Calculated properties

## AgAu5TaNbS8 in P-4m2
r2SCAN-L results
effective mass of electrons: 0.29 m0

## Ag2 Pd1 S2 in Cmc2_1
PBEsol results
remark: without LO-TO splitting
highest optical phonon frequency at Γ: 311 cm^-1